Simulation summary

formula & space group & case & method & remark & result \\
\hline
wurtzite boron phosphide & - & Be substituting for B, in the growth that favours it most & r2SCAN with HSE06 band edges & - & defect formation energy at the valence band maximum (q = 0) 1.43 eV; defect formation energy at the valence band maximum (q = -1) 1.50 eV \\
MgCuAs & P4/nmm & Al on Mg's site & DFT-HSE06 & further charges may be stable & transition level ε(+1/0) measured from the VBM 0.22 eV; transition level ε(+1/0) measured down from the CBM 0.01 eV \\
NdNi2Si2 & I4/mmm, No. 139 & (101) surface, outermost layer half a plane of Nd, subsurface Ni & DFT-r2SCAN & - & work function φ 3.06 eV \\
Bi$_{14}$O$_{16}$(SeO$_4$)$_5$ & C2 & Zr substituting for Bi, site 4c at 0.03 0.0 0.32, in equilibrium with the phases into which the crystal would decompose & r2SCAN with HSE06 band edges & - & formation energy with the Fermi level at midgap 1.26 eV \\